Simulation summary

Within PBEsol+DMFT, Al5NbNi4 [P4/mmm, No. 123] is found to have a maximum dynamically screened moment of a d shell in the paramagnetic state of 0.072 μB, a max. instantaneous d moment of 1.717 μB and a quasiparticle mass renormalization of 1.151.

Co9AlGa2 [Immm] was studied in PBEsol+DMFT, where its maximum dynamically screened moment of a d shell in the paramagnetic state equals 1.594 μB, its max. instantaneous d moment equals 1.866 μB and its quasiparticle mass renormalization equals 4.502.

Within PBEsol+DMFT, CoMgZr [Cmcm, No. 63] (external pressure of 3 GPa) is found to have a maximum dynamically screened moment of a d shell in the paramagnetic state of 0.110 μB, a max. instantaneous d moment of 1.407 μB and a quasiparticle mass renormalization of 1.159.

Within PBEsol+DMFT, S4TiV [P2/m, No. 10] (keeping the HfVS4 lattice) is found to have a maximum dynamically screened moment of a d shell in the paramagnetic state of 0.960 μB, a max. instantaneous d moment of 1.913 μB and a quasiparticle mass renormalization of 1.796.

Within PBEsol+DMFT, ordered Ni3Sb0.5As0.5 [Cmmm, No. 65] is found to have a maximum dynamically screened moment of a d shell in the paramagnetic state of 0.116 μB, a max. instantaneous d moment of 0.981 μB and a quasiparticle mass renormalization of 1.504.

Within PBEsol+DMFT, MoSi2-type Ti2Zn is found to have a maximum dynamically screened moment of a d shell in the paramagnetic state of 0.142 μB, a max. instantaneous d moment of 1.697 μB and a quasiparticle mass renormalization of 1.186.

Within PBEsol+DMFT, Pb2TiNbO6 [P4/mmm] is found to have a maximum dynamically screened moment of a d shell in the paramagnetic state of 0.180 μB, a max. instantaneous d moment of 1.464 μB and a quasiparticle mass renormalization of 1.218.

Pt2SrTi [Cmmm, No. 65] was studied in PBEsol+DMFT, where its maximum dynamically screened moment of a d shell in the paramagnetic state equals 0.151 μB, its max. instantaneous d moment equals 1.574 μB and its quasiparticle mass renormalization equals 1.107.

Within PBEsol+DMFT, Pd2Pt3 [P-3m1, No. 164] is found to have a maximum dynamically screened moment of a d shell in the paramagnetic state of 0.103 μB, a max. instantaneous d moment of 0.741 μB and a quasiparticle mass renormalization of 1.074.

Pd3Zn [R-3m] was studied in PBEsol+DMFT, where its maximum dynamically screened moment of a d shell in the paramagnetic state equals 0.056 μB, its max. instantaneous d moment equals 0.595 μB and its quasiparticle mass renormalization equals 1.084.

CHf2NNb2 [Cmmm, No. 65] was studied in PBEsol+DMFT, where its maximum dynamically screened moment of a d shell in the paramagnetic state equals 0.070 μB, its max. instantaneous d moment equals 1.698 μB and its quasiparticle mass renormalization equals 1.067.

Within PBEsol+DMFT, CoTi5 [P4/mmm, No. 123] is found to have a maximum dynamically screened moment of a d shell in the paramagnetic state of 0.320 μB, a max. instantaneous d moment of 1.705 μB and a quasiparticle mass renormalization of 1.302.